Simulation summary

OH-covered amorphous SiO2 (4.1 nm⁻²), etch step (*O)2SiF(OH) + HF(g) → (*O)2SiF2 + H2O(g) (HF replacing OH), starting geometry around one Si atom: Si-F bond of 1.59 Å, Si-O bonds of 1.59, 1.61 and 1.63 Å, in a cell of 1.45 nm² / ωB97M-V//r2SCAN+rVV10 (remark: r2SCAN+rVV10 missed its lab check on barriers; one patch of a glass that a learned potential made; one site of one small amorphous model; the reference surface relaxed to a lower form; the surface is metastable, as it has a lower form) / activation barrier (from the adsorbed state) 0.98 eV / transition-state energy (relative to the separated reactants) 0.51 eV / reverse barrier (from an intermediate) 1.16 eV
(001)-(2×1) surface of Si, clean away from the reaction site, reaction SiCl2* → SiCl* + Cl* (decomposition of an adsorbed fragment; the group's Cl moves to a surface Si atom that is bonded to its site) bridging neighbouring atoms of two dimers in one row (Si and Si), A = 2.36 nm² per surface cell / rev-vdW-DF2//r2SCAN+rVV10 (remark: r2SCAN+rVV10 missed its lab check on barriers; a state with two lone dangling bonds may have a lower, spin-polarized form; the saddle covers only part of the step) / activation barrier 0.27 eV / reverse barrier 0.73 eV